Simulation summary

PBEsol on HSE06 geometries predicts that a pair made of a substitutional Cl impurity at the O site and a substitutional Y impurity at the Zr site (ClO–YZr) in m-zirconia (charge +1, spin 1/2, on the O site with 3 Zr at a mean 2.09 Å, about C1 symmetry, nucleus: O with 3 Zr at 2.04 to 2.18 Å, 2.65 Å from the atom with the most spin) (remark: this charge is never the stable one) has a ¹⁷O Fermi contact term of -5.81 MHz, an electron–nuclear dipolar coupling constant T for ¹⁷O (A∥ = A_iso + 2T) of -12.4 MHz, an eQV_zz/h at the ¹⁷O nucleus of -1.22 MHz and a spin density integrated over the atom's Voronoi cell of 0.079 electrons.
PBEsol on HSE06 geometries predicts that a pair made of a substitutional Li impurity at the Mg site and a substitutional Li impurity at the Mg site (LiMg–LiMg) in magnesium oxide (charge -1, spin 1/2, about C2v symmetry, nucleus: O with 4 Mg at 2.09 to 2.13 Å and 2 Li at 2.33 to 2.34 Å, with the most spin) (remark: HSE06, which gave the structure, may spread the hole too far) has a ¹⁷O Fermi contact term of -16.5 MHz, an electron–nuclear dipolar coupling constant T for ¹⁷O (A∥ = A_iso + 2T) of -61.3 MHz, an eQV_zz/h at the ¹⁷O nucleus of -7.57 MHz and a spin density integrated over the atom's Voronoi cell of 0.416 electrons.
PBEsol on HSE06 geometries predicts that a pair made of a substitutional Hf impurity at the Al site and a substitutional Si impurity at the Al site (HfAl–SiAl) in theta-alumina (charge +1, spin 1/2, on the Al site with 4 O at a mean 1.77 Å and the Al site with 6 O at a mean 1.93 Å, about Cs symmetry, nucleus: O with 2 Al at 1.76 to 1.81 Å and 1 Hf at 2.04 Å, 2.04 Å from the atom with the most spin, mean of 2 alike) (remark: this charge is never the stable one) has a ¹⁷O Fermi contact term of -31.1 MHz, an electron–nuclear dipolar coupling constant T for ¹⁷O (A∥ = A_iso + 2T) of -7.36 MHz, an eQV_zz/h at the ¹⁷O nucleus of -1.31 MHz and a spin density integrated over the atom's Voronoi cell of 0.072 electrons.
PBEsol on HSE06 geometries predicts that a substitutional Mn impurity at the Ge site (MnGe) in argutite (germanium dioxide) (charge 0, spin 3/2, about D2h symmetry, nucleus: O with 3 Ge at 1.88 to 1.91 Å, 3.93 Å from the atom with the most spin, mean of 8 alike) has a ¹⁷O Fermi contact term of -0.39 MHz, an electron–nuclear dipolar coupling constant T for ¹⁷O (A∥ = A_iso + 2T) of -0.29 MHz, an eQV_zz/h at the ¹⁷O nucleus of 7.79 MHz and a spin density integrated over the atom's Voronoi cell of 0.002 electrons.
HSE06 gives a substitutional Pd impurity at the Zn site (PdZn) in zinc oxide (charge -1, spin 1/2, about Cs symmetry, nucleus: O with 3 Zn at 1.93 Å and 1 Pd at 2.31 Å, 2.31 Å from the atom with the most spin) a ¹⁷O Fermi contact term of -49.8 MHz, an electron–nuclear dipolar coupling constant T for ¹⁷O (A∥ = A_iso + 2T) of -11.4 MHz, an eQV_zz/h at the ¹⁷O nucleus of 1.48 MHz, an electric field gradient asymmetry parameter of 0.30, a spin density integrated over the atom's Voronoi cell of 0.066 electrons and a s contribution to the site's PAW-sphere spin magnetisation of 0.006 electrons.
r2SCAN on HSE06 geometries gives a pair made of a substitutional F impurity at the O site and an O vacancy defect (FO–VO) in hafnium silicate (No. 141) (charge 0, spin 1/2, about Cs symmetry, nucleus: O with 1 Si at 1.69 Å and 2 Hf at 2.11 to 2.25 Å, 1.69 Å from the atom with the most spin, mean of 2 alike) (remark: this charge is never the stable one; in a test radical the isotropic part was over 25% off the all-electron value) a ¹⁷O Fermi contact term of -6.27 MHz and an electron–nuclear dipolar coupling constant T for ¹⁷O (A∥ = A_iso + 2T) of -3.26 MHz.
PBEsol on HSE06 geometries predicts that a pair made of a substitutional Ca impurity at the Ga site and a substitutional Sn impurity at the Ga site (CaGa–SnGa) in β-gallium oxide (No. 12) (charge +1, spin 1/2, on the Ga site with 6 O at a mean 2.00 Å and the Ga site with 6 O at a mean 2.00 Å, about C1 symmetry, nucleus: O with 2 Ga at 1.90 to 2.06 Å and 1 Ca at 2.30 Å, with the most spin) has a ¹⁷O Fermi contact term of -24.5 MHz, an electron–nuclear dipolar coupling constant T for ¹⁷O (A∥ = A_iso + 2T) of -74.7 MHz, an eQV_zz/h at the ¹⁷O nucleus of -6.85 MHz and a spin density integrated over the atom's Voronoi cell of 0.511 electrons.
PBEsol on HSE06 geometries predicts that a pair made of a substitutional Al impurity at the Si site and Na at an interstitial site (Al(Si)–Na(i)) in low quartz (silica) (charge +1, spin 1/2, about C1 symmetry, nucleus: O with 2 Si at 1.61 to 1.62 Å, 4.97 Å from the atom with the most spin) (remark: HSE06, which gave the structure, may spread the hole too far) has a ¹⁷O Fermi contact term of -4.47 MHz, an electron–nuclear dipolar coupling constant T for ¹⁷O (A∥ = A_iso + 2T) of -4.20 MHz, an eQV_zz/h at the ¹⁷O nucleus of -4.96 MHz and a spin density integrated over the atom's Voronoi cell of 0.026 electrons.
HSE06 gives a pair made of a substitutional Mg impurity at the Hf site and a substitutional Y impurity at the Hf site (MgHf–YHf) in monoclinic hafnium oxide (No. 14) (charge 0, spin 1/2, about C1 symmetry, nucleus: O with 1 O at 1.32 Å, 1 Hf at 2.29 Å and 1 Mg at 2.30 Å, with the most spin) a ¹⁷O Fermi contact term of -41.7 MHz, an electron–nuclear dipolar coupling constant T for ¹⁷O (A∥ = A_iso + 2T) of -80.6 MHz, a spin density integrated over the atom's Voronoi cell of 0.448 electrons, a s contribution to the site's PAW-sphere spin magnetisation of 0.008 electrons and a p-orbital spin population in the atom's PAW sphere of 0.379 electrons.
r2SCAN on HSE06 geometries predicts that a substitutional Cr impurity at the Hf site (CrHf) in HZO (No. 7) (polar orthorhombic phase, Hf and Zr in alternate (001) planes, charge +1, spin 1/2, about C1 symmetry, nucleus: O with 1 Cr at 1.86 Å and 2 Zr at 2.10 to 2.21 Å, 1.86 Å from the atom with the most spin) (remark: may be spin-contaminated; in a test radical the isotropic part was over 25% off the all-electron value) has a ¹⁷O Fermi contact term of -3.03 MHz and an electron–nuclear dipolar coupling constant T for ¹⁷O (A∥ = A_iso + 2T) of -9.06 MHz.
PBEsol on HSE06 geometries gives a substitutional Ca impurity at the Sn site (CaSn) in tetragonal rutile tin dioxide (charge 0, spin 1, about C2v symmetry, nucleus: O with 2 Sn at 2.13 to 2.14 Å and 1 Ca at 2.38 Å, with the most spin, mean of 2 alike) a ¹⁷O Fermi contact term of -9.99 MHz, an electron–nuclear dipolar coupling constant T for ¹⁷O (A∥ = A_iso + 2T) of -40.3 MHz, an eQV_zz/h at the ¹⁷O nucleus of -6.48 MHz and a spin density integrated over the atom's Voronoi cell of 0.564 electrons.
DD-PBE0 on HSE06 geometries predicts that a pair made of a substitutional P impurity at the Si site and a substitutional Y impurity at the Zr site (PSi–YZr) in zircon-type ZrSiO4 (charge +1, spin 1/2, about Cs symmetry, nucleus: O with 1 Si at 1.59 Å, 1 Zr at 2.14 Å and 1 Y at 2.35 Å, 2.52 Å from the atom with the most spin) has a ¹⁷O Fermi contact term of -1.01 MHz, an electron–nuclear dipolar coupling constant T for ¹⁷O (A∥ = A_iso + 2T) of -4.88 MHz, an eQV_zz/h at the ¹⁷O nucleus of -2.97 MHz and a spin density integrated over the atom's Voronoi cell of 0.028 electrons.
DD-PBE0 on HSE06 geometries gives Sn on La's site in hexagonal La2O3 (P-3m1) (charge 0, spin 1/2, about C3v symmetry, nucleus: O with 5 La at 2.42 to 2.83 Å, 3.21 Å from the atom with the most spin, mean of 3 alike) (remark: this charge is never the stable one) a ¹⁷O Fermi contact term of -12.5 MHz, an electron–nuclear dipolar coupling constant T for ¹⁷O (A∥ = A_iso + 2T) of -4.10 MHz, an eQV_zz/h at the ¹⁷O nucleus of 1.04 MHz and a spin density integrated over the atom's Voronoi cell of 0.035 electrons.
r2SCAN on HSE06 geometries predicts that Ti on Y's site in cubic Y2O3 (Ia-3) (charge +2, spin 1/2, on the Y site with 6 O at a mean 2.28 Å, about C1 symmetry, nucleus: O with 1 Ti at 1.90 Å and 3 Y at 2.40 to 2.54 Å, 2.83 Å from the atom with the most spin) (remark: in a test radical the isotropic part was over 25% off the all-electron value) has a ¹⁷O Fermi contact term of -10.4 MHz and an electron–nuclear dipolar coupling constant T for ¹⁷O (A∥ = A_iso + 2T) of -10.2 MHz.